DFT results

compound & system & theory & remark & result \\
\hline
pristine (111) facet of Au & ordered monolayer of the amine C12H27N (R-NH2 → RNH2*, R = dodecyl), molecules packed at 4.58 per nm², 1 to a cell & optB88-vdW on rev-vdW-DF2 geometries & not checked against measurements; without the herringbone reconstruction & ΔE$_{rxn}$ per molecule (vs uncoated surface + gas, negative if favourable) -1.85 eV \\
pristine AlN(10-10) & ordered monolayer of the thiol C7H8S (R-SH → RS* + H*, R = benzyl, H* on a surface anion), molecules packed at 2.59 per nm², 2 to a cell & rev-vdW-DF2 & not checked against measurements & ΔE$_{rxn}$ per molecule (vs uncoated surface + gas, negative if favourable) -3.53 eV; grafting energy per unit area from the vapour onto the ungrafted surface (negative = favourable) -9.1 eV/nm² \\
bare Pt(111) & ordered monolayer of the thiol C11H24OS (R-SH → RS* + ½ H2, R = 11-hydroxyundecyl), 5 molecules per nm², 1 per cell & r2SCAN+rVV10 on rev-vdW-DF2 geometries & not checked against measurements & ΔE$_{rxn}$ per molecule (vs uncoated surface + gas, negative if favourable) -2.53 eV; substrate work function before coating 5.84 eV \\